Computed values

With r2SCAN+rVV10, we obtain for the neutral Nb vacancy (V_Nb) in NbWS2Te2 (space group P-6m2, No. 187) (24-atom cell) a density of states within about 0.4 eV of the Fermi energy of 0.349 states/eV per atom.
With revPBE, we obtain for CoP3 (space group Im-3) (remark: doubtful) a density of states within about 0.4 eV of the Fermi energy of 0.045 states/eV per atom.